DFT results

crystal	space group	case	method	remark	result
TaWSi4	P4/mmm	(101) surface, 12.0 Å film	DFT-PBEsol	-	electronic density of states near the Fermi level (within about 0.2 eV) 0.435 states/eV per atom
Mo3Ag	Cmmm	(010) surface, 8.7 Å film	TASK	-	electronic density of states near the Fermi level (within about 0.2 eV) 0.708 states/eV per atom
PtPdSb2	P-3m1	(10-10) surface, 14.3 Å film	DFT-PBEsol	-	electronic density of states near the Fermi level (within about 0.2 eV) 0.489 states/eV per atom
AlCuPt	-	slab cut parallel to the (110) plane, about 8 Å thick	DFT-r2SCAN	-	electronic density of states near the Fermi level (within about 0.2 eV) 0.374 states/eV per atom
VZr3HfN5	I4mm	(110) surface, 4.5 Å film	DFT-r2SCAN	not the ground state	electronic density of states near the Fermi level (within about 0.2 eV) 0.402 states/eV per atom; spin polarisation near the Fermi level -8.30 %; highest spin moment of any atom 1.789 Bohr magnetons
RhZrSc4	C2/m	-	vdW-DF-cx	-	electronic density of states near the Fermi level (within about 0.2 eV) 1.003 states/eV per atom
NiFe2W	I-4m2	(100) surface, 3.6 Å film	DFT-r2SCAN	-	electronic density of states near the Fermi level (within about 0.2 eV) 0.800 states/eV per atom; spin polarisation near the Fermi level -38.03 %; highest spin moment of any atom 3.110 Bohr magnetons
Cu4Ag5	P31m	(10-10) surface, 16.5 Å film	DFT-HSE06	-	electronic density of states near the Fermi level (within about 0.2 eV) 0.215 states/eV per atom
In2NiPt3La2	P3m1	(11-20) surface, 4.6 Å film	DFT-PBEsol	-	electronic density of states near the Fermi level (within about 0.2 eV) 0.494 states/eV per atom
Cu2LaP2	P4/nmm	(100) surface, 6.3 Å film	DFT-r2SCAN	-	electronic density of states near the Fermi level (within about 0.2 eV) 0.372 states/eV per atom
Hf2IrPd	-	(001) film, about 9 Å thick (on the ordered crystal's own axes), with Co for the outermost Ir	DFT-r2SCAN	-	electronic density of states near the Fermi level (within about 0.2 eV) 0.716 states/eV per atom
Al4CoGd2Ge2	I4/mmm	(100) surface, 8.2 Å film	DFT-PBEsol	-	electronic density of states near the Fermi level (within about 0.2 eV) 0.661 states/eV per atom; spin polarisation near the Fermi level -12.23 %; highest spin moment of any atom 7.053 Bohr magnetons